DFT results

crystal	case	method	remark	result
native oxide of Co metal (wurtzite CoO(0001) model, 5.7 bridging OH groups per nm²)	reaction [C4H9S]* + Ru(EtCp)2 → EtCp* + [C4H9S]Ru(EtCp) (Ru(EtCp)2 = bis(ethylcyclopentadienyl)ruthenium) at a full inhibitor layer of butanethiol (bound by BuSH + OH* → C4H9S* + H2O; 5.7 per nm²), less one molecule per cell,, cell footprint 1.40 nm²	rev-vdW-DF2//r²SCAN+rVV10	not checked against measurements; from a constrained structure, not a true saddle; its electronic state is in doubt; this method nearly closes the oxide's gap	ETS relative to the separated reactants 5.95 eV; Ea from the adsorbed state 6.47 eV
glassy SiO2 of low density	reaction Si-O + HF → Si-F + H-O of one molecule with one Si-O bond, mean value for 3 representative bonds	PBE0-D3(BJ) on r²SCAN+rVV10 geometries	barely checked against measurements; the glass is a bond-switching model; probably about 0.2 eV too low, to judge by coupled cluster on molecules; at some sites the attacked bond doesn't fully break	energy of the transition state with respect to the separated reactants (free molecule and glass) 1.07 eV; reaction barrier measured from the molecule's most stable state beside the bond 1.29 eV
amorphous Si3N4, surface groups: 4.3 NH2/nm² + 4.3 NH/nm²	reaction N-H* + HfCl4 → N-HfCl3* + HCl at a full inhibitor layer of benzotriazole (bound by benzotriazole + NH2* → C6H4N3* + NH3; 3.4 per nm²), less one molecule per cell,, cell footprint 1.16 nm²	HSE06-D3(BJ)//r²SCAN+rVV10	not checked against measurements; from a constrained structure, not a true saddle; its edge-sharing tetrahedra may be unusually reactive; one patch of a glass that a learned potential made; the slab has a lower form	ETS relative to the separated reactants -0.30 eV; Ea from the adsorbed state 1.25 eV; change in transition-state energy due to the inhibitor (inhibited − uninhibited, most favorable site on each) 1.20 eV
amorphous HfO2 with 6.7×10¹⁴ OH/cm²	reaction O-H* + HfCp(NMe2)3 → O-Hf(C5H5)(NMe2)2* + HNMe2 (HfCp(NMe2)3 = (cyclopentadienyl)tris(dimethylamido)hafnium) at a full inhibitor layer of 3-hexyne (bound by hexyne + H* → C6H11*; 2.5 per nm²), cell footprint 1.19 nm²	ωB97M-V//r²SCAN+rVV10	not checked against measurements; a surface atom is drawn up, over an unknown barrier; an unconfirmed saddle; one patch of a glass that a learned potential made	ETS relative to the separated reactants 1.30 eV; Ea from the adsorbed state 2.18 eV; change in transition-state energy due to the inhibitor (inhibited − uninhibited, most favorable site on each) 3.11 eV
amorphous MoO3 surface bearing 4.1 OH groups per square nanometer, a model of the native oxide on Mo metal	reaction SiMe3(NMe2) → SiMe3* + NMe2* (SiMe3(NMe2) = (dimethylamino)trimethylsilane), cell footprint 1.46 nm²	r²SCAN+rVV10	this method missed its lab check on barriers; one patch of a glass that a learned potential made	ETS relative to the separated reactants 0.18 eV
clean (110) facet of Mo	reaction SiH2(NEt2)2 → SiH(NEt2)2* + H* (SiH2(NEt2)2 = bis(diethylamino)silane) at a full inhibitor layer of aniline (bound by aniline → C6H6N* + ½ H2; 2.6 per nm²), cell footprint 1.54 nm²	r²SCAN+rVV10	not checked against measurements	ETS relative to the separated reactants 0.99 eV; Ea from the adsorbed state 1.77 eV
clean (0001) facet of Ru	reaction [C4H9S]* + Ru(EtCp)(dmpd) → dmpd* + [C4H9S]Ru(EtCp) (Ru(EtCp)(dmpd) = (2,4-dimethylpentadienyl)(ethylcyclopentadienyl)ruthenium) at a full inhibitor layer of butanethiol (bound by BuSH → C4H9S* + ½ H2; 5.7 per nm²), cell footprint 1.57 nm²	r²SCAN+rVV10	not checked against measurements; from a constrained structure, not a true saddle	ETS relative to the separated reactants 6.58 eV; Ea from the adsorbed state 7.12 eV
amorphous TiO2 with 4.1×10¹⁴ OH/cm²	reaction O-H* + Ru(tmm)(CO)3 → O-Ru(CO)3(tmm·H)* (Ru(tmm)(CO)3 = tricarbonyl(trimethylenemethane)ruthenium) at a full inhibitor layer of bis(dimethylamino)dimethylsilane (bound by SiMe2(NMe2)2 + H* → SiC4H12N* + C2H7N; 2.0 per nm²), less one molecule per cell,, cell footprint 1.46 nm²	optB88-vdW//r²SCAN+rVV10	not checked against measurements; one patch of a glass that a learned potential made	ETS relative to the separated reactants 0.18 eV; Ea from the adsorbed state 1.12 eV; change in transition-state energy due to the inhibitor (inhibited − uninhibited, most favorable site on each) 0.08 eV; reaction energy before product desorption, relative to the separated reactants -0.98 eV
Cu2O(100) with 5.6×10¹⁴ cm⁻² bridging OH (copper native oxide model)	reaction Hf(NMe2)4 → Hf(NMe2)3* + NMe2* (Hf(NMe2)4 = tetrakis(dimethylamido)hafnium) at a full inhibitor layer of acetylacetone (enol) (bound by Hacac + OH* → C5H7O2* + H2O; 2.8 per nm²), cell footprint 1.43 nm²	optB88-vdW//r²SCAN+rVV10	not checked against measurements; a higher saddle may lie on the way; an unconfirmed saddle	ETS relative to the separated reactants 2.33 eV; Ea from the adsorbed state 3.13 eV
non-crystalline SiOCN with 11 atom % H (represented by Si40O40N18C10H14)	reaction Si-N + NH3 → Si-NH2 + H-N of one molecule with one Si-N bond, lowest among the bonds of this kind examined	r²SCAN on r²SCAN+rVV10 geometries	barely checked against measurements; the glass is a bond-switching model; probably about 0.2 eV too low, to judge by coupled cluster on molecules	energy of the transition state with respect to the separated reactants (free molecule and glass) 0.60 eV
hydroxylated monoclinic ZrO2(-111) facet bearing 4.5 bridging OH groups per square nanometer	reaction O-H* + HfCp2Me2 → O-Hf(C5H5)Me2* + CpH (HfCp2Me2 = bis(cyclopentadienyl)dimethylhafnium), cell footprint 1.33 nm²	HSE06-D3(BJ)//r²SCAN+rVV10	r2SCAN+rVV10 missed its lab check on barriers; a lower path may exist	ETS relative to the separated reactants -0.67 eV
amorphous Al2O3 with 7.2×10¹⁴ OH/cm²	reaction [C2H5O]* + Mo(NtBu)2(NMe2)2 → NMe2* + [C2H5O]Mo(NtBu)2(NMe2) (Mo(NtBu)2(NMe2)2 = bis(tert-butylimido)bis(dimethylamido)molybdenum) at a full inhibitor layer of ethanol (bound by EtOH + OH* → C2H5O* + H2O; 5.4 per nm²), less one molecule per cell,, cell footprint 1.11 nm²	r²SCAN+rVV10	not checked against measurements; from a constrained structure, not a true saddle; one patch of a glass that a learned potential made; the constraint may raise the top; the slab has a lower form	ETS relative to the separated reactants 0.79 eV
TiN(100) (clean surface)	reaction Mo(PhEt)2 → C16H19Mo* + H* (by C-H scission, on the surface's metal atoms; Mo(PhEt)2 = bis(ethylbenzene)molybdenum) at a full inhibitor layer of pyridine (bound by pyridine → C5H4N* + ½ H2; 4.5 per nm²), cell footprint 1.78 nm²	optB88-vdW//r²SCAN+rVV10	not checked against measurements; a structure isn't fully relaxed; its electronic state is in doubt; other bonds change too; the inhibitors move aside, over an unknown barrier	ETS relative to the separated reactants 1.79 eV; change in transition-state energy due to the inhibitor (inhibited − uninhibited, most favorable site on each) 1.89 eV
OSG (SiCOH) with one methyl group per three Si atoms (modeled as Si30C10O55H30)	reaction Si-O + NH3 → Si-NH2 + H-O of one molecule with one Si-O bond, at one 1.63 Å bond selected for a low product energy, attacked Si coordinated by 3 O and 1 C, leaving O by 2 Si, Si–O–Si angle 151°	PBE0-D3(BJ) on r²SCAN+rVV10 geometries	barely checked against measurements; the glass is a bond-switching model; probably about 0.2 eV too low, to judge by coupled cluster on molecules	energy of the transition state with respect to the separated reactants (free molecule and glass) 1.15 eV; reaction barrier measured from the molecule's most stable state beside the bond 1.35 eV
amorphous Ta2O5 with 4.7 OH per nm²	reaction O-H* + AlMe2Cl → O-AlMeCl* + CH4 (first ligand exchange), 1.27 nm² cell	ωB97M-V//r²SCAN+rVV10	r2SCAN+rVV10 missed its lab check on barriers; one patch of a glass that a learned potential made	ETS relative to separated reactants -1.43 eV; activation energy of the reverse reaction starting from the adsorbed products 0.84 eV
porous organosilica glass (SiCOH) with Me/Si = 2/3 (simulation cell: Si27C18O45H54)	reaction Si-O + H2 → Si-H + H-O of one molecule with one Si-O bond, for one representative 1.61 Å Si–O bond, attacked Si coordinated by 4 O, leaving O by 2 Si, Si–O–Si angle 143°	PBE0-D3(BJ) on r²SCAN+rVV10 geometries	barely checked against measurements; the glass is a bond-switching model; probably about 0.2 eV too low, to judge by coupled cluster on molecules	energy of the transition state with respect to the separated reactants (free molecule and glass) 2.64 eV; reaction barrier measured from the molecule's most stable state beside the bond 2.73 eV
clean (110) facet of W	reaction HfCp(NMe2)3 → C11H22HfN3* + H* (by C-H scission; HfCp(NMe2)3 = (cyclopentadienyl)tris(dimethylamido)hafnium) at a full inhibitor layer of 1,2,4-triazole (bound by triazole → C2H3N3*; 2.7 per nm²), cell footprint 1.48 nm²	rev-vdW-DF2//r²SCAN+rVV10	not checked against measurements	ETS relative to the separated reactants -0.20 eV; Ea from the adsorbed state 0.88 eV; change in transition-state energy due to the inhibitor (inhibited − uninhibited, most favorable site on each) 2.47 eV
OH-terminated 4H-SiC(0001) (one OH per surface Si atom)	reaction O-H* + RuO4 → O-RuO3(OH)*, cell footprint 0.98 nm²	HSE06-D3(BJ)//r²SCAN+rVV10	r2SCAN+rVV10 missed its lab check on barriers; a higher saddle may lie on the way; on the hexagonally stacked one of this polytype's two terraces; the path was followed in a higher electronic state	ETS relative to the separated reactants 1.28 eV
a-SiN:H ([H] = 20 at.%, cell composition Si44N62H26)	reaction Si-H + HF → Si-F + H2 of one molecule with one Si-H bond, at one 1.49 Å Si–H bond selected for a low product energy, attacked Si coordinated by 1 H and 3 N, leaving H by 1 Si	rev-vdW-DF2 on r²SCAN+rVV10 geometries	barely checked against measurements; the glass is a bond-switching model; probably about 0.2 eV too low, to judge by coupled cluster on molecules	energy of the transition state with respect to the separated reactants (free molecule and glass) 0.89 eV; reaction barrier measured from the molecule's most stable state beside the bond 0.95 eV
clean (111) facet of Cu	reaction HfCp(NMe2)3 → Hf(C5H5)(NMe2)2* + NMe2* (HfCp(NMe2)3 = (cyclopentadienyl)tris(dimethylamido)hafnium) at a full inhibitor layer of butylamine (bound by BuNH2 → C4H10N* + ½ H2; 6.1 per nm²), less one molecule per cell,, cell footprint 1.48 nm²	r²SCAN+rVV10	not checked against measurements; a surface atom is drawn up, over an unknown barrier; from a constrained structure, not a true saddle; its electronic state is in doubt	ETS relative to the separated reactants 4.24 eV; Ea from the adsorbed state 4.80 eV; change in transition-state energy due to the inhibitor (inhibited − uninhibited, most favorable site on each) 5.01 eV
F-doped silicon oxide (SiOF) with 7 at.% F (amorphous Si36F8O68 model)	reaction Si-O + H2 → Si-H + H-O of one molecule with one Si-O bond, for one representative 1.62 Å Si–O bond, attacked Si coordinated by 4 O, leaving O by 2 Si, Si–O–Si angle 150°	r²SCAN+rVV10	barely checked against measurements; the glass is a bond-switching model; probably about 0.2 eV too low, to judge by coupled cluster on molecules	energy of the transition state with respect to the separated reactants (free molecule and glass) 2.64 eV; reaction barrier measured from the molecule's most stable state beside the bond 2.77 eV
borophosphosilicate glass with three B and two P to 14 Si (modelled as Si28B6P4O75)	reaction Si-O + HF → Si-F + H-O of one molecule with one Si-O bond, at one 1.61 Å bond picked as typical, with the attacked Si bonded to 4 O, and the leaving O to 2 Si at an angle of 137° to the bond	r²SCAN on r²SCAN+rVV10 geometries	barely checked against measurements; the glass is a bond-switching model; probably about 0.2 eV too low, to judge by coupled cluster on molecules; the highest of 2 saddles	energy of the transition state with respect to the separated reactants (free molecule and glass) 1.00 eV; reaction barrier measured from the molecule's most stable state beside the bond 1.15 eV
borosilicate glass with a 4:15 molar ratio of boron to silicon (model composition Si30B8O72)	reaction B-O + NH3 → B-NH2 + H-O of one molecule with one B-O bond, at a single typical bond 1.36 Å long, where the attacked boron has 3 B–O bonds and the leaving oxygen has 1 O–B and 1 O–Si bonds 145° apart	r²SCAN+rVV10	barely checked against measurements; the glass is a bond-switching model; probably about 0.2 eV too low, to judge by coupled cluster on molecules	energy of the transition state with respect to the separated reactants (free molecule and glass) 0.79 eV
amorphous SiCN:H dielectric whose H atomic fraction is 39% (represented by Si36N22C28H54)	reaction Si-C + NH3 → Si-NH2 + H-C of one molecule with one Si-C bond, scission of one 1.96 Å bond chosen for its low-lying transition state, with 1 N and 3 C around the attacked silicon and 1 H and 3 Si around the leaving carbon, whose other bonds lie 102°, 111° and 121° from it	r²SCAN+rVV10	barely checked against measurements; the glass is a bond-switching model; probably about 0.2 eV too low, to judge by coupled cluster on molecules	energy of the transition state with respect to the separated reactants (free molecule and glass) 0.50 eV; reaction barrier measured from the molecule's most stable state beside the bond 0.88 eV
organosilicate glass (SiCOH) with CH2 as a quarter of its bridges (modelled as Si32C16O48H32)	reaction Si-O + HF → Si-F + H-O of one molecule with one Si-O bond, at one 1.63 Å bond picked as typical, with the attacked Si bonded to 4 O, and the leaving O to 2 Si at an angle of 128° to the bond	PBE0-D3(BJ) on r²SCAN+rVV10 geometries	barely checked against measurements; the glass is a bond-switching model; probably about 0.2 eV too low, to judge by coupled cluster on molecules	energy of the transition state with respect to the separated reactants (free molecule and glass) 1.20 eV; reaction barrier measured from the molecule's most stable state beside the bond 1.52 eV
non-crystalline SiBCN with 8 atom % H (represented by Si28B24N54C8H10)	reaction Si-C + NH3 → Si-NH2 + H-C of one molecule with one Si-C bond, scission of one 1.93 Å bond chosen for its low-lying transition state, with 3 N and 1 C around the attacked silicon and 2 B and 2 Si around the leaving carbon, whose other bonds lie 95°, 112° and 129° from it	rev-vdW-DF2 on r²SCAN+rVV10 geometries	barely checked against measurements; the glass is a bond-switching model; this glass's gap and easiest reactions may be those of defects; probably about 0.2 eV too low, to judge by coupled cluster on molecules	energy of the transition state with respect to the separated reactants (free molecule and glass) 0.65 eV; reaction barrier measured from the molecule's most stable state beside the bond 1.34 eV